First-principles data

formula, case, method, remark, energy relative to the average O site (charge +1) [eV]
"H_i defect in amorphous In-Sn-Zn oxide, cation ratio In:Sn:Zn = 3:1:2", "site average, O bonded to 3×In + 1×Sn", DFT-r2SCAN, a learned potential made the glass; not checked against measurements, 0.29